Q: What does DFT (PBEsol) give for Mg3In2SnO8 (Cm)?
A: The calculated widest gap near the Fermi level is 1.414 eV and the calculated gap between filled and empty levels is 1.414 eV.

Q: What does DFT (PBEsol) give for Hf substituting for W in TaWMoP3 (R3) (1 in 4)?
A: The density of states within about 0.4 eV of the Fermi level is 0.416 states/eV per atom.

Q: What does r2SCAN meta-GGA give for monoclinic Sn₂SeSO₁₀ (C2) (remark: doubtful)?
A: The hole mass (harmonic mean over directions) is 3.105 m_e.

Q: What does MACE-MPA-0 (machine-learned potential) give for In replacing Mg in orthorhombic Mg₂C₃ (Pnnm) (1 out of 16)?
A: The substitution energy is 2.03 eV.

Task: estimate the r2SCAN meta-GGA result for Pb5CdS6 (C2/m).
Answer: volume 25.6 Å³ per atom

Q: What does OFR2 give for tetragonal MnN (I4/m)?
A: The density of states within about 0.2 eV of the Fermi level is 0.699 states/eV per atom.

Q: What does r2SCAN meta-GGA give for a neutral Sb vacancy in NaLi2Sb (Fm-3m) (32-atom cell) (remark: doubtful)?
A: The net spin moment of the cell is 1 μB.

Q: What does MACE-MPA-0 (machine-learned potential) give for triclinic In₄Hf₃O₁₂ (P1)?
A: The shear modulus (Hill average) is 68.11 GPa, the Young's modulus (Hill average) is 181.2 GPa, the highest zone-centre vibration of the computed cell is 705.3 cm⁻¹, the Poisson's ratio (Hill average) is 0.330, the longitudinal speed of sound in a polycrystal is 5.710 km/s and the transverse speed of sound in a polycrystal is 2.874 km/s.

Task: estimate the r2SCAN meta-GGA result for EuSeO3Cl (Pnma).
Answer: formation energy -1.93 eV per atom

Q: What does mBEEF give for a neutral vacant O site (site 1 of 3) in monoclinic InWO₄F (C2/m) (supercell size: 42 atoms, reference: pure elements) (remark: doubtful: it includes the strain energy of another functional's geometry)?
A: The formation energy is 4.86 eV.

Task: estimate the DFT (PBEsol) result for Fe substituting for Ni (11-fold site) in Ni6HfGe4 (P-6m2) (1 in 18).
Answer: density of states within about 0.4 eV of the Fermi level 0.526 states/eV per atom

Task: estimate the HSE06 hybrid DFT result for a neutral vacant Pt site (site 5 of 5) in monoclinic Y₂Pt₈P (Cm) (33-atom host supercell).
Answer: density of states within about 0.4 eV of the Fermi level 0.365 states/eV per atom